Simulation summary

With r²SCAN + spin-orbit coupling + Boltzmann transport with a constant mean free path, we obtain for Zn5Rb2Sb4 (space group Cmcm) (r2SCAN-optimized geometry with lattice parameters b < a < c) (remark: not checked against measurements; without dispersion, so weakly bound layers or chains may lie too far apart; its Fermi surface is small, so slight doping could change this greatly; it has a gap, or nearly one, in some functional, so may be no metal) a transverse orbital magnetoresistance Δρ/ρ (averaged over three axes, with field times mean free path at 100 T nm) of 4.3 %, a transverse orbital magnetoresistance Δρ/ρ (averaged over three axes, with field times mean free path at 1000 T nm) of 200 %, a longitudinal orbital magnetoresistance Δρ/ρ (averaged over three axes, with field times mean free path at 100 T nm) of 0.23 % and a longitudinal orbital magnetoresistance Δρ/ρ (averaged over three axes, with field times mean free path at 1000 T nm) of 1.7 %.